* W2CrMoO12 (space group Imm2): DFT-PBEsol (remark: doubtful: the cell and its end members may not have kept one structure) energy of mixing from WMoO6 and WCrO6 in the Imma structure 4.641 meV/atom